Computed values

| Compound | Case | Functional | Remark | Local magnetic moment on the K atom from Hirshfeld partitioning [Bohr magnetons] | M_tot [Bohr magnetons] |
|---|---|---|---|---|---|
| one K adatom on free-standing monolayer 1H-MoS2 carrying a columnar O double substitution of S | at its adsorption site | r2SCAN+rVV10 | the spin state depends on the k-mesh | 0.00 | 1 |